DFT results

Crystal	Symmetry	System	Method	Result	experiment
HgTe	P3221	-2.4% uniaxial strain along [0001]	HSE03	strong-absorption edge at α = 10 × 10⁴ cm⁻¹ 2.108 eV; reflectivity at 589 nm 45.34 %; refractive index at 589 nm 5.081; extinction coefficient κ (λ = 589 nm) 0.448; refractive index at 193 nm 1.120; extinction coefficient κ (λ = 193 nm) 1.649	unstrained HgTe (F-43m): refractive index = 3.7
tetragonal CCl$_{4}$	I$\bar{4}$2m	-	DD-r2SCANH+SOC	strong-absorption edge at α = 10 × 10⁴ cm⁻¹ 10.04 eV; reflectivity at 589 nm 5.091 %; refractive index at 589 nm 1.583; extinction coefficient κ (λ = 589 nm) 0.000; refractive index at 193 nm 1.687; extinction coefficient κ (λ = 193 nm) 0.000	-
rhombohedral AgBr$_{6}$MnSnTl	R3	-	DSH	strong-absorption edge at α = 10 × 10⁴ cm⁻¹ 4.654 eV; reflectivity at 589 nm 12.52 %; refractive index at 589 nm 2.095; extinction coefficient κ (λ = 589 nm) 0.000; refractive index at 193 nm 2.272; extinction coefficient κ (λ = 193 nm) 1.055	-
cubic AlAu$_{4}$Ga$_{3}$Zr$_{4}$	P$\bar{4}$3m	+2% strain applied along the [001] axis	r²SCAN	strong-absorption edge at α = 10 × 10⁴ cm⁻¹ 1.382 eV; reflectivity at 589 nm 52.92 %; refractive index at 589 nm 5.215; extinction coefficient κ (λ = 589 nm) 2.384; refractive index at 193 nm 1.621; extinction coefficient κ (λ = 193 nm) 2.056	-
orthorhombic Pb$_{4}$SSe$_{2}$Te	Fmmm	-	MN12-SX	strong-absorption edge at α = 10 × 10⁴ cm⁻¹ 2.037 eV; reflectivity at 589 nm 46.88 %; refractive index at 589 nm 5.274; refractive index at 193 nm 0.746; extinction coefficient κ (λ = 193 nm) 1.678	-
ST12 Ge	-	-	r²SCAN	strong-absorption edge at α = 10 × 10⁴ cm⁻¹ 1.395 eV; reflectivity at 589 nm 59.06 %; refractive index at 589 nm 6.145; extinction coefficient κ (λ = 589 nm) 2.999; refractive index at 193 nm 0.921; extinction coefficient κ (λ = 193 nm) 2.490	Ge (Fd-3m): refractive index = 4 (rounded)
tetragonal BeMnS$_{4}$Zn$_{2}$	I$\bar{4}$2m	-	HSE	strong-absorption edge at α = 10 × 10⁴ cm⁻¹ 4.896 eV; reflectivity at 589 nm 15.68 %; refractive index at 589 nm 2.311; extinction coefficient κ (λ = 589 nm) 0.000; refractive index at 193 nm 2.971; extinction coefficient κ (λ = 193 nm) 1.164	-
monoclinic As$_{5}$B$_{6}$Sb	Pm	-	HSE	strong-absorption edge at α = 10 × 10⁴ cm⁻¹ 3.763 eV; reflectivity at 589 nm 27.14 %; refractive index at 589 nm 3.175; extinction coefficient κ (λ = 589 nm) 0.002; refractive index at 193 nm 3.587; extinction coefficient κ (λ = 193 nm) 3.653	-
orthorhombic B$_{2}$GaIn$_{4}$P$_{7}$	Imm2	+3% biaxial strain in (010), no Poisson relaxation	HSE12	strong-absorption edge at α = 10 × 10⁴ cm⁻¹ 2.752 eV; reflectivity at 589 nm 30.75 %; refractive index at 589 nm 3.486; extinction coefficient κ (λ = 589 nm) 0.101; refractive index at 193 nm 1.986; extinction coefficient κ (λ = 193 nm) 2.858	-
tetragonal CrO$_{6}$Sn$_{2}$	P4$_{2}$/mnm	-	r²SCAN	strong-absorption edge at α = 10 × 10⁴ cm⁻¹ 1.496 eV; refractive index at 589 nm 1.989; refractive index at 193 nm 1.958; extinction coefficient κ (λ = 193 nm) 1.164	-
Mg2Cd5S5Se2	Cm	-	HSE	strong-absorption edge at α = 10 × 10⁴ cm⁻¹ 3.603 eV; reflectivity at 589 nm 17.19 %; refractive index at 589 nm 2.416; extinction coefficient κ (λ = 589 nm) 0.003; refractive index at 193 nm 2.536; extinction coefficient κ (λ = 193 nm) 1.576	-
MgAg2GeSe4	Fmm2	-	HSE	strong-absorption edge at α = 10 × 10⁴ cm⁻¹ 2.707 eV; reflectivity at 589 nm 21.44 %; refractive index at 589 nm 2.706; extinction coefficient κ (λ = 589 nm) 0.213; refractive index at 193 nm 2.405; extinction coefficient κ (λ = 193 nm) 1.341	-
hexagonal CInOY	P6$_{3}$mc	-	revTPSS	strong-absorption edge at α = 10 × 10⁴ cm⁻¹ 2.703 eV; reflectivity at 589 nm 29.22 %; refractive index at 589 nm 3.342; extinction coefficient κ (λ = 589 nm) 0.178; refractive index at 193 nm 2.090; extinction coefficient κ (λ = 193 nm) 1.919	-
cubic AlO$_{6}$Pb$_{2}$Ta	Fm$\bar{3}$m	-	HSE	strong-absorption edge at α = 10 × 10⁴ cm⁻¹ 4.639 eV; reflectivity at 589 nm 16.40 %; refractive index at 589 nm 2.361; extinction coefficient κ (λ = 589 nm) 0.000; extinction coefficient κ (λ = 193 nm) 1.554	-
orthorhombic HgO	-	-2.4% strain applied along the [010] axis	MS1	strong-absorption edge at α = 10 × 10⁴ cm⁻¹ 2.770 eV; reflectivity at 589 nm 22.45 %; refractive index at 589 nm 2.769; extinction coefficient κ (λ = 589 nm) 0.279; refractive index at 193 nm 1.905; extinction coefficient κ (λ = 193 nm) 1.100	unstrained HgO (montroydite, Pnma): refractive index = 2.5 (at 589 nm)
trigonal Al$_{5}$As$_{5}$InSb	P3m1	at 4 gigapascals	GGA-PBEsol	strong-absorption edge at α = 10 × 10⁴ cm⁻¹ 2.558 eV; reflectivity at 589 nm 35.15 %; refractive index at 589 nm 3.905; extinction coefficient κ (λ = 589 nm) 0.166; refractive index at 193 nm 1.128; extinction coefficient κ (λ = 193 nm) 2.589	-
NiAs-type BaO	P63/mmc	-	GW (G₀W₀@PBEsol)	strong-absorption edge at α = 10 × 10⁴ cm⁻¹ 4.881 eV; reflectivity at 589 nm 11.78 %; refractive index at 589 nm 2.045; extinction coefficient κ (λ = 589 nm) 0.000; refractive index at 193 nm 2.286; extinction coefficient κ (λ = 193 nm) 0.775	BaO (rock-salt, Fm-3m): refractive index = 1.98 (at 589 nm)